Simulation summary

Compound  Space group  Functional  Remark  top zone-centre optical mode [cm^-1]
Y4CN  Imma, no. 74  MACE-MPA-0 (machine-learned potential)  without LO-TO splitting  470
MnRu5Al4  P4/mmm, no. 123  PET-OMat-S (machine-learned potential)  without LO-TO splitting  329
CdInPSe  R3m, no. 160  DFT (PBEsol)  without LO-TO splitting  302
Ba2VS4  I4/mmm  DFT (PBEsol)  without LO-TO splitting  331
BaScAuSe3  P21/m, no. 11  DFT (PBEsol)  without LO-TO splitting  251
Co3Zn  R-3m  DFT (r2SCAN)  without LO-TO splitting  287
V4MoMn5  P4/mmm  PET-OMat-S (machine-learned potential)  without LO-TO splitting  362
In2AlAs2Sb  I-4m2, no. 119  PET-OMat-S (machine-learned potential)  without LO-TO splitting  316
Ca2Mg5Y  I4/mmm, no. 139  DFT (PBEsol)  without LO-TO splitting  222
Ca3AuIn3Ge2  P-62m, no. 189  DFT (PBEsol)  without LO-TO splitting  202
CaO4  P2/m, no. 10  DFT (PBEsol)  without LO-TO splitting  1434
MnFe3Co2  Cmmm, no. 65  MEAM (force field)  without LO-TO splitting  299